Computed values

[r²SCAN+rVV10] 2-atom Ir cluster on TiN(111) capped by 1 ML F occupying the N sites of the following layer, lowest-energy configuration found, surface reaction allowed (remark: it reacts with the surface, and a lower structure may well be missing; an idealized termination): minimum Ir–Ir distance within the cluster = 2.58 Å, shortest adsorbate–F(surface) distance = 1.92 Å, Bader net charge on the supported cluster (positive = electron-deficient) = -0.88 e, net spin magnetisation of the cluster by Hirshfeld partitioning = 0.0 Bohr magnetons, adhesion energy relative to the free cluster frozen in its supported geometry (positive = bound) = 6.63 eV
[r²SCAN+rVV10] Ir_6 cluster on α-Al2O3(0001) hydroxylated with 15.3 bridging OH per nm², most stable isomer not lying flat on the surface: minimum Ir–Ir distance within the cluster = 2.30 Å, shortest adsorbate–O(surface) distance = 2.18 Å, Bader net charge on the supported cluster (positive = electron-deficient) = -0.16 e, net spin magnetisation of the cluster by Hirshfeld partitioning = 0.0 Bohr magnetons, adhesion energy relative to the free cluster frozen in its supported geometry (positive = bound) = 3.81 eV
[r²SCAN+rVV10] a 5-atom Ir cluster on monolayer MoSe2, lowest flat-lying form: minimum Ir–Ir distance within the cluster = 2.41 Å, shortest adsorbate–Se(surface) distance = 2.29 Å, Bader net charge on the supported cluster (positive = electron-deficient) = -0.09 e, net spin magnetisation of the cluster by Hirshfeld partitioning = 3.3 Bohr magnetons, adhesion energy relative to the free cluster frozen in its supported geometry (positive = bound) = 4.29 eV
[r²SCAN+rVV10] 3-atom Ir cluster on Ru(0001), with a full layer of H in fcc hollows, lowest-energy configuration found, surface reaction allowed (remark: it reacts with the surface, and a lower structure may well be missing): minimum Ir–Ir distance within the cluster = 2.60 Å, shortest adsorbate–H(surface) distance = 1.58 Å, Bader net charge on the supported cluster (positive = electron-deficient) = 0.15 e, net spin magnetisation of the cluster by Hirshfeld partitioning = 0.0 Bohr magnetons, adhesion energy relative to the free cluster frozen in its supported geometry (positive = bound) = 12.23 eV
[GGA-PBEsol] supported Ir_2 cluster on bare RuO2(110), most stable isomer not lying flat on the surface (remark: includes a change of the slab's own moment; the slab's magnetism may be an artefact): minimum Ir–Ir distance within the cluster = 2.19 Å, shortest adsorbate–O(surface) distance = 1.96 Å, Bader net charge on the supported cluster (positive = electron-deficient) = 0.49 e, net spin magnetisation of the cluster by Hirshfeld partitioning = 1.2 Bohr magnetons, adhesion energy relative to the free cluster frozen in its supported geometry (positive = bound) = 3.96 eV
[r²SCAN+rVV10] Ir_4 on clean β-Si3N4(0001), most stable isomer not lying flat on the surface (remark: its magnetic state differs between methods; the surface is metastable, as it has a lower form): minimum Ir–Ir distance within the cluster = 2.45 Å, shortest adsorbate–N(surface) distance = 1.98 Å, Bader net charge on the supported cluster (positive = electron-deficient) = -0.61 e, net spin magnetisation of the cluster by Hirshfeld partitioning = 5.3 Bohr magnetons, adhesion energy relative to the free cluster frozen in its supported geometry (positive = bound) = 13.45 eV
[r²SCAN+rVV10] a 3-atom Ir cluster on monolayer MoS2, lowest heaped or upright form: minimum Ir–Ir distance within the cluster = 2.43 Å, shortest adsorbate–S(surface) distance = 2.19 Å, Bader net charge on the supported cluster (positive = electron-deficient) = 0.27 e, net spin magnetisation of the cluster by Hirshfeld partitioning = 2.3 Bohr magnetons, adhesion energy relative to the free cluster frozen in its supported geometry (positive = bound) = 5.01 eV
[r²SCAN+rVV10] a 2-atom Ir cluster on monolayer 1T-HfS2, lowest form found, including any reaction with the surface (remark: it reacts with the surface, and a lower structure may well be missing): minimum Ir–Ir distance within the cluster = 2.64 Å, shortest adsorbate–S(surface) distance = 2.27 Å, Bader net charge on the supported cluster (positive = electron-deficient) = -0.45 e, net spin magnetisation of the cluster by Hirshfeld partitioning = 0.0 Bohr magnetons, adhesion energy relative to the free cluster frozen in its supported geometry (positive = bound) = 8.98 eV
[r²SCAN+rVV10] a 3-atom Ir cluster on bare MgO(100), lowest flat-lying form: minimum Ir–Ir distance within the cluster = 2.34 Å, shortest adsorbate–O(surface) distance = 2.01 Å, Bader net charge on the supported cluster (positive = electron-deficient) = -0.83 e, net spin magnetisation of the cluster by Hirshfeld partitioning = 2.8 Bohr magnetons, adhesion energy relative to the free cluster frozen in its supported geometry (positive = bound) = 4.16 eV
[r²SCAN+rVV10] 4-atom iridium cluster on the (100) surface of copper, most stable isomer not lying flat on the surface: minimum Ir–Ir distance within the cluster = 2.41 Å, shortest adsorbate–Cu(surface) distance = 2.44 Å, Bader net charge on the supported cluster (positive = electron-deficient) = -0.83 e, net spin magnetisation of the cluster by Hirshfeld partitioning = 2.7 Bohr magnetons, adhesion energy relative to the free cluster frozen in its supported geometry (positive = bound) = 10.54 eV
[r²SCAN+rVV10] a 2-atom Ir cluster on α-cristobalite SiO2(101) with 4.9 Si-CH3 per nm², lowest flat-lying form (remark: the flat form isn't level): minimum Ir–Ir distance within the cluster = 2.22 Å, shortest adsorbate–H(surface) distance = 1.98 Å, Bader net charge on the supported cluster (positive = electron-deficient) = 0.00 e, net spin magnetisation of the cluster by Hirshfeld partitioning = 3.9 Bohr magnetons, adhesion energy relative to the free cluster frozen in its supported geometry (positive = bound) = 0.79 eV
[r²SCAN+rVV10] a 2-atom Ir cluster on Ag(111), lowest flat-lying form: minimum Ir–Ir distance within the cluster = 2.34 Å, shortest adsorbate–Ag(surface) distance = 2.64 Å, Bader net charge on the supported cluster (positive = electron-deficient) = -0.44 e, net spin magnetisation of the cluster by Hirshfeld partitioning = 3.0 Bohr magnetons, adhesion energy relative to the free cluster frozen in its supported geometry (positive = bound) = 4.80 eV